Calculated properties

crystal	symmetry	system	theory	remark	result
Ir<sub>4</sub>InSe<sub>8</sub>	F-43m, no. 216	(001)-oriented surface, 10.6 Å film	r²SCAN	-	γ<sub>surf</sub> 0.46 J m⁻²
TaMo<sub>5</sub>	P-3m1, no. 164	(10-10)-oriented surface, 7.7 Å film	EAM (force field)	-	γ<sub>surf</sub> 2.49 J m⁻²
Nb<sub>5</sub>Se<sub>4</sub>	I4/m, no. 87	Fe dopant on a Nb site (7-fold site), 1 in 15	GGA-PBEsol	-	energy of substitution 1.31 eV
YAuCuSi<sub>2</sub>	I-4m2, no. 119	(100)-oriented surface, 10.1 Å film	r²SCAN	-	WF 4.21 eV
MgZr<sub>3</sub>Ir<sub>2</sub>NiAl<sub>2</sub>	Amm2, no. 38	-	r²SCAN	doubtful: the k-mesh, or the interpolation on it, may be too coarse	length of lattice vector a 3.525 Å; lattice parameter b 12.30 Å; lattice parameter c 7.160 Å
Sr<sub>2</sub>ScBiO<sub>6</sub>	P2<sub>1</sub>/c, no. 14	-	r²SCAN	doubtful	hole effective mass (harmonic mean over directions) 2.775 m₀
Ag<sub>8</sub>Sb	I4/mmm, no. 139	(100)-oriented surface, 13.0 Å film	HSE	-	electronic DOS in a window of about ±0.2 eV centered on the Fermi energy 0.285 states/eV per atom
ScNb<sub>2</sub>B<sub>6</sub>	P6/mmm, no. 191	(10-10)-oriented surface, 9.3 Å film	HSE	-	WF 4.98 eV